According to GGA-PBEsol, V substituting for Mo in WMoSi4 in Fddd (1 in 4) has a D(E) averaged from about 0.4 eV below to about 0.4 eV above E_F of 0.184 states/eV per atom.
According to r²SCAN, Sn3Si3C2Ge4 in Pmm2, no. 25 has a D(E) averaged from about 0.4 eV below to about 0.4 eV above E_F of 0.112 states/eV per atom.